Calculated properties

crystal; space group; system; theory; remark; result
tetragonal spinel Zn2GeO4; -; hole transport; HSE06+SOC; -; "Seebeck coefficient at 900 K (doping 1e+18 per cm³) 844 μV/K; Seebeck coefficient at 900 K (doping 1e+19 per cm³) 646 μV/K; Seebeck coefficient at 900 K (doping 1e+20 per cm³) 447 μV/K; Seebeck coefficient at 900 K (doping 1e+21 per cm³) 250 μV/K"
orthorhombic MnAlGe; Pnma, no. 62; at 300 K; r2SCAN; -; "lattice thermal conductivity (a) 3.5 W/(m K); lattice thermal conductivity (b) 4.0 W/(m K); lattice thermal conductivity (c) 3.6 W/(m K)"
BaPb2IF5; P4/nmm; -; r2SCAN; -; calculated least direct gap with spin-orbit coupling 3.11 eV
Sr2YbSbO6; P21/c; at 300 K; r2SCAN; -; "median free path (heat carriers) 30 nm; median speed (heat carriers) 2.9 km/s; median lifetime (heat carriers) 10 ps"
monoclinic BaBr2·2H2O; C2/c, no. 15; -; r2SCAN; -; "vibrational free energy (50 K) 156 meV/atom; vibrational free energy (100 K) 152 meV/atom; vibrational free energy (200 K) 137 meV/atom; vibrational free energy (298 K) 115 meV/atom; vibrational free energy (600 K) 17 meV/atom; vibrational free energy (1000 K) -160 meV/atom"
orthorhombic Sr2GeO4; Fddd, no. 70; -; r2SCAN; -; "mean on site force constant (Sr) 124 N/m; mean on site force constant (Ge) 577 N/m; mean on site force constant (O) 204 N/m"
BaCu(SeO3)2; Pmn21; -; r2SCAN; without LO-TO splitting; highest zone-center phonon 837 cm⁻¹
tetragonal AgCuIn2Te4; I-42m, no. 121; -; r²SCAN+rVV10; -; "mean on site force constant (Ag) 55 N/m; mean on site force constant (Cu) 68 N/m; mean on site force constant (In) 109 N/m; mean on site force constant (Te) 115 N/m"